Simulation summary

Crystal	Symmetry	Case	Method	Remark	Result
ScZnInO4	R3m	(11-20) surface, 3.4 Å film	MACE-MPA-0 (machine-learned potential)	-	surface energy σ 0.78 J m-2
SiMoN2H4	Amm2	sheet, 1 layer	HSE06@PBE	-	calculated lowest direct bandgap 3.236 eV
Hf4TiS2Se8	P3m1	neutral Se vacancy (site 3 of 8), 45-atom cell, from the pure elements	PBE+D3(BJ)	-	formation energy E_f 3.58 eV
tetragonal lithium gallium aluminum telluride Li2GaAlTe4	I-4	neutral Al-on-Ga antisite defect (Al_Ga), 32 atoms/cell	PBE0@PBE	-	calculated widest DOS gap near the Fermi level E_F 3.130 eV; calculated E_gap (HOMO-LUMO) 3.130 eV
tetragonal ordered Hf0.2Zr0.8N	I4/m	neutral interstitial N (N_i), 30 atoms/cell	r2SCAN	-	density of states within about 0.4 eV of the Fermi energy 0.268 states/eV per atom
trigonal gallium aluminum nitride Ga5AlN6	P31m	neutral N monovacancy (V_N) (site 1 of 3), 36-atom supercell, referenced to the pure elements	PBE	-	formation energy E_f 4.02 eV
In2AlPAs2	Imm2	-	PBEsol	-	m_h* (harmonic average over directions) 0.109 m_e; polycrystalline shear modulus in the Voigt-Reuss-Hill approximation 32.20 GPa; VRH Young's modulus 82.87 GPa; Poisson's ratio (Voigt–Reuss–Hill average) 0.287; H_V (empirical estimate) 4.862 GPa
Cu4InAu3Sn4	P4mm	Cd substituting for Au (site 3 of 3), 1 in 6	PBE	-	a-axis lattice constant 4.332 angstrom; c-axis lattice parameter 12.65 angstrom; average bond length at the dopant site (10 nearest neighbors) 2.939 angstrom; relative change in volume per atom 1.370 %
NaSbSeTe	R3m	-	LDA	doubtful	m_h* (harmonic average over directions) 0.463 m_e
rhombohedral MoRh intermetallic	R-3m	neutral Rh-on-Mo antisite defect (Rh_Mo), 32-atom supercell under -1% (0001) biaxial strain ({111} of the parent cubic lattice)	PBEsol	-	avg. 1NN radial relaxation around the defect (+ outward, − inward) -0.010 angstrom; largest displacement of a host atom 0.026 angstrom
monoclinic VSnS3Se	Cm	nanosheet, 1-layer-thick film	PBE+D3(BJ)	-	density of states within about 0.2 eV of the Fermi energy 0.483 states/eV per atom; electron spin polarization in an energy window around E_F 55.55 %; maximum site-projected spin moment 0.915 μB
trigonal titanium chromium iron sulfide TiCr3Fe4S8	P-3m1	-	LDA	not the ground state; doubtful: the average over energy may be far from the value at the Fermi level itself, and can even change the other way	electron spin polarization in an energy window around E_F -37.04 %
trigonal ordered TiS0.5Se1.5	P3m1	Sc atom occupying a Ti lattice site (Sc_Ti) (next to 6 Se), 1-in-8 replacement	PBE+D3(BJ)	-	a-axis lattice constant 3.460 angstrom; c-axis lattice parameter 11.95 angstrom; average bond length at the dopant site (6 nearest neighbors) 2.640 angstrom; relative change in volume per atom 1.181 %
Si2Ge2H	-	nanosheet, H → F in the outermost H layer	PBE	-	electron affinity 6.39 eV
monoclinic SnGe2O6	C2/c	vanadium atom occupying a Sn lattice site, 1-in-4 replacement	r2SCAN+D3(BJ)	doubtful: it includes the strain energy of another functional's geometry	ΔE_sub -1.89 eV
orthorhombic Mg2BiSb3O12	Cmm2	-	r2SCAN	-	m_h* (harmonic average over directions) 1.576 m_e; polycrystalline shear modulus in the Voigt-Reuss-Hill approximation 96.33 GPa; VRH Young's modulus 244.0 GPa; energy of mixing ΔE_mix (reference states: MgBi2O6 and MgSb2O6, both in space group P42/mnm) 3.939 meV per atom; Poisson's ratio (Voigt–Reuss–Hill average) 0.266; longitudinal acoustic velocity (polycrystalline average) 6.826 km s⁻¹
cinnabar mercury(II) telluride (10-10)	P3_121	9.6 Å thick film	PBE	-	surface energy σ 0.28 J m-2
monoclinic gallium aluminum oxide GaAlO3	Cm	neutral O monovacancy (V_O) (next to 3 Al), 30-atom supercell, referenced to the pure elements	RPBE	doubtful: it includes the strain energy of another functional's geometry	formation energy E_f 6.07 eV
YNb6Sn6	P6/mmm	-	PBE	-	density of states within about 0.4 eV of the Fermi energy 0.437 states/eV per atom
orthorhombic ordered Hf0.5Ti0.5O2 (010)	P2_12_12	10.1 Å thick film	r2SCAN	-	surface energy σ 1.42 J m-2
orthorhombic zirconium nickel silicide ZrNiSi2 (010)	Pmn2_1	5.7 Å thick film	PBE	-	mean nearest-neighbour distance 2.428 angstrom; film thickness t from the outermost nuclear positions 3.839 angstrom; minimum interatomic distance 2.327 angstrom
monoclinic Si5C3Ge2	C2	neutral C monovacancy (V_C) (site 1 of 2), 30-atom supercell, referenced to the pure elements	LDA	doubtful: it includes the strain energy of another functional's geometry	formation energy E_f 2.40 eV
rhombohedral ordered Hf0.5Zr0.5Se2 (11-20)	R-3m	7.4 Å thick film	PBEsol	-	surface energy σ 0.44 J m-2
triclinic indium gallium aluminum antimonide In2Ga3AlSb6	P1	neutral In monovacancy (V_In) (site 2 of 2), 24-atom supercell, referenced to the pure elements	SevenNet-l3i5 (machine-learned potential)	-	formation energy E_f 1.10 eV